Calculated properties

With PBEsol, we obtain for ZrTiPt₂Si₂ (space group P4̄m2) (biaxial ε_∥ = -4.5%, (001) plane) a ΔE vs. the undeformed cell of 52.26 meV atom⁻¹ and a mean in-plane stress (negative in compression) of -10.58 GPa.

With PBEsol, we obtain for Mg₂CdZnO₄ (space group P4̄m2) (uniaxial strain ∥ [001]: -0.5%) a ΔE vs. the undeformed cell of 0.048 meV atom⁻¹ and a tension-positive uniaxial stress of -0.212 GPa.

Calculations on BaHfBi₂ (space group R3̄m) (biaxial ε_∥ = +2%, (0001) plane) with PET-OMat-S (machine-learned potential) yield a ΔE vs. the undeformed cell of 4.853 meV atom⁻¹ and a mean in-plane stress (negative in compression) of 1.064 GPa.

Calculations on Mg2Zn3S4Te (space group R3m) (+1.5% biaxial strain in the (0001) plane, other dimensions held) with PBEsol yield a ΔE vs. the undeformed cell of 4.192 meV atom⁻¹ and a mean in-plane stress (negative in compression) of 1.951 GPa.

Calculations on NaGeSb (space group P63mc) (+2% biaxial strain in the (0001) plane, other dimensions held) with PBEsol yield a ΔE vs. the undeformed cell of 5.447 meV atom⁻¹ and a mean in-plane stress (negative in compression) of 1.551 GPa.

With r²SCAN, we obtain for BaSnF₆ (space group R3̄m) (uniaxial strain ∥ [112̄0]: +2%) a ΔE vs. the undeformed cell of 1.320 meV atom⁻¹ and a tension-positive uniaxial stress of 1.353 GPa.

With PBEsol, we obtain for CsI₂ (space group C2/m) (biaxial ε_∥ = -2%, (100) plane) a ΔE vs. the undeformed cell of 1.974 meV atom⁻¹ and a mean in-plane stress (negative in compression) of -0.314 GPa.

Calculations on K₂HgSnSe₄ (space group I4̄2m) (biaxial ε_∥ = -1.5%, (001) plane) with PBEsol yield a ΔE vs. the undeformed cell of 1.975 meV atom⁻¹ and a mean in-plane stress (negative in compression) of -0.782 GPa.